Calculated properties

Within transition-state theory on optB88-vdW//r2SCAN+rVV10 (no better than guessing on published processes), the initial uptake of tetrakis(ethylmethylamido)hafnium after the inhibitor acetic acid (100 Pa; a full layer wherever it stays) on clean W(110) vs. a-Si3N4 bearing 4.3 NH2/nm² and 4.3 NH/nm² (precursor at 10 Pa) (remark: r2SCAN+rVV10 missed its lab check on sticking probabilities; first steps on ideal surfaces, not a film's selectivity; one patch of a glass that a learned potential made; the slab has a lower form; this approach missed its lab check on selectivity; uptake on Si3N4 may be too low; uptake on W(110) is rough) is found to have a log10 of the W(110)/Si3N4 uptake rate ratio at 150 °C of -26.1, a log10 of the W(110)/Si3N4 uptake rate ratio at 250 °C of -21.3 and a log10 of the W(110)/Si3N4 uptake rate ratio at 350 °C of -17.9.